Simulation summary

Task: estimate the ωB97M-V/SMD//B3LYP-D4 result for the aqueous reaction of water with the GaP model cluster Ga(OH)2(H2O)-PH2 that breaks the Ga–P bond (hydrolysis in pure water, 4 additional explicit water molecules) (remark: this method missed its lab check; the metal has fewer neighbors than in many solids, so may react far more easily than its film; the metal may hold too few waters; ωB97M-V's barriers on metals are below measured ones).
Answer: Gibbs energy of activation at 25 °C taken as the largest increase from the reactants or any preceding minimum 74.8 kJ mol⁻¹ and log10 of the Eyring rate constant per bond (s⁻¹) in pure water at 25 °C -0.3

Q: What does RPBE//r²SCAN+rVV10 give for the reaction Si2H6(g) → Si2H5* + H* (dissociative adsorption; Si2H5 goes to the Ge atom and H to the Si atom) at the two atoms of one dimer (bare Si and bare Ge) on clean Si0.75Ge0.25(001)-2×1, strained to the lattice of Si (−1.0%) (2.36 nm² cell) (remark: not checked against measurements; one random arrangement of the alloy)?
A: The adsorption energy before reaction (negative if bound) is 0.15 eV and the energy change on going from the separated reactants to the product is -1.13 eV.

Q: What does r²SCAN+rVV10 with HSE06 band edges + a hydrogenic model with r²SCAN's band mass give for Li(Cd) in wurtzite CdSe (P63mc, no. 186) (at the chemical-potential limit giving the lowest formation energy, Δμ(Li) = -2.13 eV, Δμ(Cd) = -1.45 eV (elemental references)) (remark: not checked against measurements)?
A: The formation energy at the VBM for charge state 0 is 1.14 eV.

Q: What does r²SCAN ΔSCF give for Sn(La) in A-type La2O3 (charge -1, atom: O with 5 La at 2.41 to 2.85 Å, 3.1 Å from the defect) (remark: such values missed their lab check)?
A: The O 1s BE shift referenced to the same crystallographic site in the pristine host is -0.35 eV, the O 1s XPS chemical shift vs. the mean of all oxygen sites in the defect-free crystal is -0.62 eV, the initial-state contribution to the O 1s core-level shift relative to the same site in the perfect crystal is -0.34 eV and the core-hole screening component of the oxygen 1s XPS chemical shift vs. the same crystallographic site in the defect-free crystal is -0.01 eV.

Q: What does rev-vdW-DF2 give for SiH2SiH2 on the silicon-terminated PtSi(011) surface, Miller index referred to axes b < a < c?
A: The sum of net atomic Bader charges over the adsorbate is 0.27 e, the ΔWF on adsorption, 1.58 nm² per adsorbate is -0.15 eV and the ω_max of the adsorbate (harmonic) is 2142 1/cm.

Task: estimate the HSE06-D3(BJ)//r²SCAN+rVV10 result for the reaction O-H* + Ru(EtCp)2 → O-Ru(EtCp)* + EtCpH (Ru(EtCp)2 = bis(ethylcyclopentadienyl)ruthenium) at a full inhibitor layer of (dimethylamino)trimethylsilane (bound by SiMe3(NMe2) + H* → SiC3H9* + C2H7N; 2.5 per nm²) on amorphous HfO2 surface with an OH density of 6.7 nm⁻² (A = 1.19 nm² per cell) (remark: not checked against measurements; one patch of a glass that a learned potential made).
Answer: overall energy change of reaction from isolated reactants to isolated products 1.55 eV

Task: estimate the r²SCAN result for an O atom (bonded to 1 In, 1 Ga and 2 Zn; 3.47 Å from the defect) at an O vacancy (charge 0; the missing O was bonded to 1 In, 1 Ga and 2 Zn; nearest metals Zn at 1.7 Å, Zn at 1.7 Å, Ga at 1.7 Å, In at 2.4 Å and In at 3.4 Å) in a-InGaZnO4 (cooling rate 270 K/ps) (remark: not checked against measurements; a learned potential made the glass; includes a lasting rearrangement of the glass; with the core hole its sign may differ).
Answer: O 1s binding energy shift in the initial-state approximation, relative to the O mean in the pristine film 0.09 eV and change in the atom's initial-state O 1s binding energy on introducing the defect -0.28 eV

Q: What does harmonic transition-state theory on RPBE//rev-vdW-DF2 give for the reaction Ti(C6H6)* → Ti(cyclo[CCHCHCHCHCH])* + H* on N/Ti-terminated TiN(100)?
A: The log10 of the rate constant of the forward reaction in s⁻¹ at 200 °C is -4.9, the log10 of the rate constant of the forward reaction in s⁻¹ at 300 °C is -1.9, the log10 of the rate constant of the forward reaction in s⁻¹ at 400 °C is 0.3 and the log10 of the site-normalized backward rate constant in s⁻¹ at unit coverages, 300 °C is 7.2.

Q: What does r²SCAN+rVV10 give for the reaction [C2H6N]* + MoCl5 → Cl* + [C2H6N]MoCl4 at a full inhibitor layer of (dimethylamino)trimethylsilane (bound by SiMe3(NMe2) → SiC3H9* + C2H6N*; 0.7 per nm²) on dehydrated surface of amorphous SiO2 bearing strained, exposed Si centers and 1.4 free OH groups per square nanometer (A = 1.45 nm² per cell) (remark: one patch of a glass that a learned potential made; the slab has a lower form)?
A: The Bader atomic charge of the Si atom taking part in the reaction, at the transition state is 3.23 e, the Bader atomic charge of the N atom taking part in the reaction, at the transition state is -1.18 e, the Bader atomic charge of the Mo atom taking part in the reaction, at the transition state is 2.11 e and the Bader atomic charge of the Cl atom taking part in the reaction, at the transition state is -0.68 e.

Q: What does GGA-PBEsol give for wurtzite GaN co-doped with Li (4.17% of cation sites) and Zr (8.33% of cation sites) (cell and ions relaxed to zero stress, one Ga42Zr4Li2N48 SQS cell, single ferroelectric domain) (remark: not checked against measurements)?
A: The e33 is 1.06 C/m², the e31 is -0.46 C/m², the e15 is -0.29 C/m² and the piezoelectric modulus e31,f of a laterally clamped film is -0.80 C/m².

Q: What does PBE0-D3(BJ)//ωB97X-D3(BJ) give for the gas-phase dissociative electron attachment e⁻ + guan → (CH3)2NC(N)NCH(CH3)2 + iPr⁻ (parent molecule: the neutral radical of the N,N'-diisopropyl-2-dimethylamidoguanidinato ligand) (remark: not checked against measurements)?
A: The thermodynamic threshold energy at 0 K is 3.35 eV.

Task: estimate the LAK on r²SCAN geometries result for an H atom (neighbours Zn at 1.80 Å (which has 3 O), Zn at 1.83 Å (4 O); nearest O at 2.32 and 2.42 Å) with the most spin in its sphere at interstitial H (charge 0; as H on metal; nearest metals Zn at 1.8 Å, Zn at 1.8 Å, Ga at 2.5 Å, Zn at 2.9 Å and Zn at 3.0 Å) in non-crystalline In–Ga–Zn oxide with [In]:[Ga]:[Zn] = 1:1:2 (remark: a learned potential made the glass; the structure isn't a minimum in HSE06; this form is never the stable one in HSE06).
Answer: s-orbital spin population in the atom's PAW sphere 0.197 electrons

Q: What does GGA-PBEsol give for a substitutional vanadium impurity in Si (q = -1, 2 unpaired spins) (remark: from a small supercell, whose images affect the defect strongly)?
A: The direction-independent on-site spring constant k of vanadium is 11.8 eV/Å².

Task: estimate the rev-vdW-DF2 with HSE06 band edges result for P(i) in AlN (chemical potentials referenced to the elemental phases) (remark: a lower state may be missing; not checked against measurements).
Answer: formation energy for E_F in the middle of the band gap 7.86 eV and favored charge state for the Fermi level at the gap center 0.00 e

Q: What does HSE give for the (H(i)–Cl(O)) defect complex in α-Al2O3 (R-3c, no. 167) (lowest-energy configuration for each charge state) (remark: not checked against measurements)?
A: The lowest eigenvalue of the elastic dipole tensor in charge state 0 (positive for lattice expansion) is 15.2 eV, the second-largest principal component of the elastic dipole tensor for charge state 0 (positive if the defect expands the lattice) is 28.5 eV and the highest principal component of the elastic dipole tensor, P_max (charge state 0, positive for expansion of the host) is 35.7 eV.

Task: estimate the B2GP-PLYP-D3(BJ)//ωB97X-D3(BJ) result for the gas-phase dissociative ionization e⁻ + TaCl5(py) → TaCl5⁺ + pyridine + 2 e⁻ (py: pyridine) (remark: not checked against measurements).
Answer: thermodynamic threshold energy at 0 K 11.66 eV